PBE0-D4//rev-vdW-DF2 predicts that solid Sc(thd)3 (molecular crystal, space group C2/c, 4 formula units per primitive cell, an ordered model of a disordered crystal) (remark: the same calculation in rev-vdW-DF2 missed its lab check on differences between like compounds) has an E_sub (no ZPE or thermal corrections) of 132.1 kJ/mol, an enthalpy of sublimation at 298 K of 129.5 kJ/mol and a D4 dispersion contribution to the static sublimation energy of 159.6 kJ/mol.
r2SCAN ΔSCF on r2SCAN+rVV10 geometries predicts that a C atom (bonded to 3 H and O) of intact adsorbed MeOH on bare zinc-blende ZnS(110) (coverage 0.82 per nm²) (remark: its lab check passed, but had no case like this) has a C 1s core ionization energy (relative to the vacuum level of the surface with no adsorbate, calibrated using one experimental peak) of 292.08 eV.
PBEsol on HSE06 geometries gives the Ge-O pair (Ge_C–O_C) in cubic diamond (C) (charge -1, spin 1/2, about C1 symmetry, nucleus: Ge with 1 O at 1.71 Å and 4 C at 1.81 to 2.24 Å, part of the defect, 2.57 Å from the atom with the most spin) (remark: the isotropic part lacks core polarization) an isotropic hyperfine coupling A_iso of the ⁷³Ge nucleus of 5.20 MHz and a ⁷³Ge axial hyperfine parameter b (defined by A∥ = a + 2b) of 0.41 MHz.
harmonic transition-state theory on r2SCAN+rVV10//rev-vdW-DF2 gives cyclo[CH(SiH2)CHCHCHCH](ads) → cyclo[CH(SiH)CHCHCHCH](ads) + H(ads) on Si/Ti-terminated TiSi2(131) (C54 structure, axes a < b < c) (remark: the same calculation in rev-vdW-DF2 missed its lab check on barriers; an adsorbate has partly split) a log10 k_fwd (s⁻¹) at 200 °C of 8.2, a log10 k_fwd (s⁻¹) at 300 °C of 9.1 and a log10 k_fwd (s⁻¹) at 400 °C of 9.7.
r2SCAN+rVV10 gives Ca-substituted wurtzite ZnO (16.7% cation-site substitution) (stress-free, one quasi-random Zn40Ca8O48 cell, uniform polarization reversal through the layered hexagonal structure) (remark: this method missed its lab check; real films switch at far lower fields) an intrinsic switching field from the maximum slope of the energy path, forward of 13.1 MV/cm and a homogeneous-switching coercive field from the path's steepest slope, backward of 13.3 MV/cm.
HISS predicts that Ca on Ga's site next to P on N's site in wurtzite GaN (P63mc) (net spin 1 μB at charge +2 and 0 μB at charge +1, in a metastable form at charge +1) (remark: it has rearranged away from the named sites; one charge is never the lowest (negative U)) has a mass-weighted lattice relaxation ΔQ between the +2 and +1 charge states of 2.93 amu^½ Å and a largest shift in atomic position between the relaxed +2 and +1 charge states of 0.23 Å.
PBEsol ΔSCF on r2SCAN+rVV10 geometries predicts that a surface Hf atom (bonded to 3 O and 3 F, and to O of the adsorbate; 2.7 Å below the adsorbate-free surface's top heavy atom) beside intact adsorbed CO2 on amorphous HfO2 with 6.7 F atoms/nm² (coverage 0.84 per nm²) (remark: its lab check passed, but had no case like this; one small patch, and a learned potential made the glass; the surface is metastable, as it has a lower form; its calibration, in a metal, may not carry over; a bond of the surface opens; less sure for a transition metal in a compound) has a Hf 4f7/2 core ionization energy (relative to the vacuum level of the surface with no adsorbate, calibrated using one experimental peak) of 22.36 eV.
r2SCAN+rVV10 with HSE06 band edges gives Ba replacing Ge in orthorhombic GeSe (in the growth that favours it most, with chemical potentials relative to the elements of -4.77 eV for Ba and 0 eV for Ge) (remark: not checked against measurements) a formation energy E_f of the defect with charge 0 for a Fermi level at the top of the valence band of 0.93 eV and a ΔHf (EF = E_VBM + Eg/2) of 0.93 eV.
r2SCAN on HSE06 geometries predicts that Zn replacing Al in wurtzite AlN (charge 0, spin 1/2, about C3v symmetry, nucleus: Al with 4 N at 1.85 to 1.91 Å, 3.76 Å from the atom with the most spin, mean of 6 alike) (remark: the isotropic part lacks core polarization) has a ²⁷Al isotropic hyperfine coupling constant of -2.65 MHz and an axial part b of the aluminum-27 hyperfine interaction (A∥ = A_iso + 2b) of 0.26 MHz.
LAK on r2SCAN geometries gives an O atom (bonded to 4 In at 2.16 to 2.40 Å) in a-InZnO (In:Zn = 5:1) (defect-free, quenched sample 5) (remark: such values missed their lab check; a learned potential made the glass) a ¹⁷O quadrupolar coupling constant C_Q of 2.64 MHz.
DD-PBE0 on HSE06 geometries gives Hf on Al's site next to a vacancy of O in theta-Al2O3 (C2/m) (charge 0, spin 1/2, on the Al site with 6 O at a mean 1.93 Å and the O site with 3 Al at a mean 1.79 Å, about Cs symmetry, nucleus: O with 2 Al at 1.75 to 1.89 Å and 1 Hf at 2.07 Å, 2.07 Å from the atom with the most spin, mean of 2 alike) (remark: the sign means little, as η is near 1) an electric quadrupole interaction constant eQV_zz/h of O-17 of -2.37 MHz.
r2SCAN+rVV10 gives layered hexagonal (held flat) AlN with Mg on 25% of the cation sites and Hf on 25% of the cation sites, with the dopants filling whole columns along c (stress-free, Al24Mg12Hf12N48 cell) an effective coordination of Al atoms of 4.2, a mean bond length around Al of 1.957 Å, an effective coordination of Mg atoms of 4.8, a mean bond length around Mg of 2.122 Å, an effective coordination of Hf atoms of 4.8 and a mean bond length around Hf of 2.092 Å.
LAK on r2SCAN geometries predicts that a Zn atom (bonded to 4 O; 2.57 Å from the defect) at an O vacancy (charge +2; the missing O was bonded to 4 Zn; nearest metals Zn at 2.3 Å, Zn at 2.4 Å, Zn at 2.6 Å, Zn at 3.3 Å and Zn at 3.4 Å) in a-GaZnO (Ga:Zn = 1:5) (remark: such values missed their lab check; a learned potential made the glass) has a ⁶⁷Zn C_Q of 35.6 MHz.
r2SCAN+rVV10 predicts that a surface Ga atom (bonded to 3 As, and to F of the adsorbate; 0.5 Å below the adsorbate-free surface's top heavy atom) beside reacted SF6 (split into F3S (with no bond to the surface), F (on In), F (on As) and F (on Ga)) on bare (110) face of In0.5Ga0.5As (coverage 0.69 per nm²) (remark: the alloy is an ordered stand-in; other products may be lower) has a min. Ga-As bond distance of 2.43 Å, a maximum bond distance r_max(Ga–As) of 2.52 Å and a Ga(surface)-F(adsorbate) bond distance of 1.87 Å.
harmonic transition-state theory on RPBE//rev-vdW-DF2 predicts that the reaction Ru(EtCp)(dmpd)* → Ru(CH3C(CH)CHC(CH2)CH3)(EtCp)* + H* on Ru(10-15) precovered with 5.9 NH per nm² (1.69 nm² cell, dmpd: 2,4-dimethylpentadienyl) (remark: the layer rearranges into a higher form than its reference, and a lower one may exist; the search may have missed a lower arrangement of the layer; may be too fast, as any rise to the separated fragments isn't counted) has a log10 of the reactive sticking probability at 300 °C, assuming no blocking by the layer of -11.9.
r2SCAN on HSE06 geometries predicts that the Nb-vacancy pair (Nb_Zr–V_O) in monoclinic ZrO2 (charge +2, spin 1/2, on the O site with 3 Zr at a mean 2.09 Å, about C1 symmetry, nucleus: O with 1 Nb at 1.93 Å and 2 Zr at 2.18 to 2.24 Å, 1.93 Å from the atom with the most spin) has a N↑ − N↓ in the atom's Voronoi cell of 0.016 electrons.
rev-vdW-DF2 gives C2H4 adsorbed on Al/Cu-terminated θ-CuAl2(101) (remark: this method missed its lab check on binding energies) a Gibbs adsorption energy within the harmonic approximation at 200 °C and 10 Pa of 0.68 eV, a Gibbs adsorption energy within the harmonic approximation at 300 °C and 10 Pa of 0.92 eV and a Gibbs adsorption energy within the harmonic approximation at 400 °C and 10 Pa of 1.16 eV.
ωB97X-D3(BJ) gives the transition state of the gas-phase protolysis Ti(NH2)2CpCl + NH3 → Ti(NH2)3Cp + HCl (singlet path) an abs(ν_imag) of 116 cm-1 and a Hirshfeld fragment charge (first reactant) of 0.04 e.
LAK with a full core hole on r2SCAN geometries gives an O atom (neighbours Ga at 1.85 Å (which has 5 O), Ga at 1.87 Å (4 O), Ga at 2.02 Å (5 O); 1.45 Å from the defect) at an O vacancy (charge +2; the missing O was bonded to 3 Ga; nearest metals Ga at 1.8 Å, Ga at 2.0 Å, Ga at 2.4 Å, Ga at 3.2 Å and Ga at 3.2 Å) in a-GaZnO (Ga:Zn = 5:1) (remark: such values missed their lab check; a learned potential made the glass) an O K-edge absorption onset shift relative to the same atom without the defect of -0.14 eV and a change in oxygen K-edge X-ray absorption centroid energy from that of the same atom without the defect of 0.09 eV.
r2SCAN+rVV10 predicts that Si-substituted Pca2₁ Hf0.75Zr0.25O2, 3.12% of cation sites (stress-free, one quasi-random Hf23Zr8SiO64 cell, uniform polarization reversal with oxygen crossing the cation planes, through Pbcm) has a V‡ per cation site of 32.48 Å^3 and a calculated band gap (at the transition state) of 4.52 eV.
r2SCAN on HSE06 geometries predicts that Hg replacing Si in zinc-blende SiGe (F-43m) (an ordered alloy, charge 0, spin 1, about C3v symmetry, nucleus: Hg with 4 Ge at 2.49 to 2.59 Å, part of the defect, 2.59 Å from the atom with the most spin) (remark: the ground state is unsure; the isotropic part lacks core polarization) has an isotropic ¹⁹⁹Hg hyperfine coupling a of -426 MHz and an anisotropic ¹⁹⁹Hg hyperfine constant b (A∥ = a + 2b) of -60.8 MHz.
PBE0-D3(BJ)//ωB97X-D3(BJ) gives the gas-phase dissociative ionization e⁻ + Hf(OMe)4(py) → Hf(OMe)4⁺ + pyridine + 2 e⁻ (py: pyridine) (remark: not checked against measurements) an Eth (thermochemical, 0 K) of 9.56 eV.
PBEsol gives diffusion of Bi along the Rh(111)–α-quartz SiO2(0001) coincidence boundary, SiO2 being O-terminated (matched at 13:4 surface cells, rotated by 13.9°, SiO2 strained by -1.5% and -1.5%) (remark: the same calculation in r2SCAN missed its lab check; an idealized interface; metastable, as the host can rebuild around the defect; the defect probably lies lower away from the interface) an excess energy of interstitial or interstitialcy Bi over the most favorable Bi state there of 1.41 eV.
PBEsol ΔSCF on r2SCAN+rVV10 geometries predicts that a C atom (in C8H18N2W; bonded to N and 3 C; one of 2 alike) of the adsorbed product of the step O-H* + O-W(NtBu)2(NMe2)* → (O)2W(NtBu)2* + HNMe2 (earlier: W(NtBu)2(NMe2)2 binds at O-H and loses NMe2 as HNMe2) on amorphous InGaZnO4 with 6.9 OH groups/nm² (coverage 0.86 per nm²) (remark: its lab check passed, but had no case like this; one small patch, and a learned potential made the glass; the surface is metastable, as it has a lower form; the product may have lower forms) has a C 1s core ionization energy (relative to the vacuum level of the surface with no adsorbate, calibrated using one experimental peak) of 290.84 eV.